Computed values

compound	space group	case	measured	method	remark	result
MgIn4GaO8	R3m, No. 160	-	-	DFT (r2SCAN)	-	R(589 nm) 3.205 %; real refractive index (589 nm) 1.167; optical extinction coefficient at a wavelength of 589 nm 0.356; real refractive index (193 nm) 2.026; optical extinction coefficient at a wavelength of 193 nm 0.599
ramsdellite titania(100) surface	-	14.1 Å thick	TiO2 (phase not stated): electron affinity = 4.1 eV (from conduction band minimum versus vacuum)	OFR2	-	electron affinity (EA) 5.0 eV
Cu3AgHf2P4	Cm, No. 8	-	-	DFT (PBEsol)	-	near-Fermi-level density of states (DOS, window half-width ≈ 0.4 eV) 0.159 states/eV per atom; mixing energy relative to Cu2HfP2 and Ag2HfP2 in the P-3m1 structure 31.26 meV per atom
Au2In3Sb	P-4m2, No. 115	-	-	PET-MAD-S 1.6 (machine-learned potential)	-	Hill shear modulus 7.99 GPa; Hill Young's modulus E_H 23.00 GPa; elastic stiffness constant C11 72.31 GPa; elastic stiffness constant C12 63.34 GPa; elastic stiffness constant C13 53.55 GPa; elastic stiffness constant C33 81.78 GPa
Sr4TaTi3O12	Im-3m, No. 229	neutral O vacancy (V_O) (next to 1 Ta and 1 Ti), 40-atom simulation cell	-	DFT (r2SCAN)	-	near-Fermi-level density of states (DOS, window half-width ≈ 0.4 eV) 0.220 states/eV per atom
LiSr2Fe2N3	C2/c, No. 15	In atom occupying a Fe lattice site (In_Fe), on 1 of 8 sublattice sites	-	DFT (PBEsol)	-	near-Fermi-level density of states (DOS, window half-width ≈ 0.4 eV) 0.370 states/eV per atom; electron spin polarization in an energy window around E_F -4.94 %; net spin magnetization integrated over the cell 2.919 Bohr magnetons; maximum spin magnetic moment on a single atom 2.195 Bohr magnetons
Cu2SnCl6	R3, No. 146	2D form, number of layers: 2	-	rVV10	doubtful	ionization energy 6.2 eV
PtZnIn(110) surface	F-43m, No. 216	10.9 Å thick	-	DFT (r2SCAN)	-	surface formation energy 1.0 J m-2
IrPTe	Pmn21, No. 31	-	-	SOGGA	-	electron effective mass m* 0.49 mₑ
Fe2Sb3	R-3c	(10-11) surface, 7.8 Å film	-	DFT (r2SCAN)	-	near-Fermi-level density of states (DOS, window half-width ≈ 0.2 eV) 0.578 states/eV per atom; electron spin polarization in an energy window around E_F -18.58 %; maximum spin magnetic moment on a single atom 2.616 Bohr magnetons
MgY2CoC	P4/mmm, No. 123	-	-	vdW-DF3-opt2	-	near-Fermi-level density of states (DOS, window half-width ≈ 0.4 eV) 0.604 states/eV per atom
hexagonal potassium bismuthide(0001) surface	P63/mmc, No. 194	16.3 Å thick	-	HISS+SOC	-	theoretical min. direct gap 0.284 eV
ZrAuAl2	P4/mmm, No. 123	neutral Al-on-Au antisite defect (Al_Au), 32-atom simulation cell	-	DFT (PBEsol)	-	near-Fermi-level density of states (DOS, window half-width ≈ 0.4 eV) 0.369 states/eV per atom
W2Mo2Ir3Pt	Pmm2	neutral Pt-on-Mo antisite, 32-atom cell	-	r2SCAN+SOC	-	near-Fermi-level density of states (DOS, window half-width ≈ 0.4 eV) 0.553 states/eV per atom
Ni2Al5	-	slab cut parallel to the (001) plane, about 10 Å thick, with indium in place of the outermost aluminum	-	DFT (r2SCAN)	-	E_vac − E_F 4.6 eV
Al3As2Sb	Pmn21, No. 31	Sn atom occupying an Al lattice site (Sn_Al) (next to 4 As), on 1 of 12 sublattice sites	-	DFT (r2SCAN)	-	lattice parameter a 4.191 Å; lattice parameter b 12.51 Å; cell length c 5.848 Å; average of the 4 shortest interatomic distances from the doping site 2.706 Å; change in cell volume per atom 2.523 %
Hf2TiS2Se4	P-3m1, No. 164	neutral S vacancy (V_S), relative to the pure elements, supercell of 36 atoms	-	DFT (r2SCAN)	doubtful: it includes the strain energy of another functional's geometry	E_f 2.3 eV
BaNi4O8	R-3m, No. 166	Bi atom occupying a Ni lattice site (Bi_Ni) (site 1 of 2), with 25% bismuth	-	DFT (PBEsol)	-	near-Fermi-level density of states (DOS, window half-width ≈ 0.4 eV) 0.220 states/eV per atom; electron spin polarization in an energy window around E_F 33.63 %; net spin magnetization integrated over the cell 3 Bohr magnetons; maximum spin magnetic moment on a single atom 0.706 Bohr magnetons
NbMo6	R-3, No. 148	neutral O interstitial defect (O_i), niobium-rich, 35 atoms/cell	-	DFT (r2SCAN)	-	E_f -0.3 eV
Ti8CN4	P-4m2, No. 115	W atom occupying a Ti lattice site (W_Ti) (site 1 of 4), on 1 of 16 sublattice sites	-	hybrid DFT (HSE06)	-	substitutional energy 1.9 eV
Zr2Ta2MoC5	Cm, No. 8	Sn atom occupying a Ta lattice site (Sn_Ta) (site 1 of 2), on 1 of 6 sublattice sites	-	r2SCAN+SOC	-	near-Fermi-level density of states (DOS, window half-width ≈ 0.4 eV) 0.309 states/eV per atom
VMoP2(10-10) surface	P-3m1, No. 164	10.9 Å thick	-	hybrid DFT (HSE06)	-	E_vac − E_F 4.9 eV
GeO2	Cc	(010) surface, 4.5 Å film	-	DFT (PBEsol)	-	electron affinity (EA) 4.7 eV
TiCoP(010) surface	Pnma, No. 62	3.5 Å thick	-	hybrid DFT (HSE06)	doubtful: it includes the strain energy of another functional's geometry	surface formation energy 2.7 J m-2
In4Fe3RuGa4	Imm2	-	-	DFT (r2SCAN)	doubtful: it includes the strain energy of another functional's geometry	mixing energy relative to InRuGa and InFeGa in the Cmcm structure 15.73 meV per atom
CaMgLa4Zn6	I4/mmm, No. 139	-	-	vdW-DF3-opt2	-	theoretical energy gap 0.0 eV
K2SrSnCl6	R3, No. 146	Ba atom occupying a K lattice site (Ba_K) (site 2 of 2), on 1 of 6 sublattice sites	-	rMS-RPBEl	-	net spin magnetization integrated over the cell 1 Bohr magnetons; maximum spin magnetic moment on a single atom 0.405 Bohr magnetons
Mo2AsS2	P-1, No. 2	neutral As vacancy (V_As), relative to the pure elements, supercell of 30 atoms	-	BEEF-vdW	doubtful: it includes the strain energy of another functional's geometry	E_f 1.6 eV
Ti3RuZn2	-	slab cut parallel to the (101) plane, ~9 Å thick ({310} of the parent cubic lattice), outermost Ti replaced by Zr	-	DFT (PBEsol)	-	theoretical energy gap 0.0 eV
ErCuPb	P63mc	-	-	DFT (r2SCAN)	-	E_form -0.6 eV per atom
CoPt4Zn(110) surface	P4/mmm, No. 123	5.8 Å thick	-	DFT (PBEsol)	-	surface formation energy 2.3 J m-2
Al2VO5(001) surface	Cmcm, No. 63	14.3 Å thick	-	hybrid DFT (HSE06)	doubtful	theoretical energy gap 1.8 eV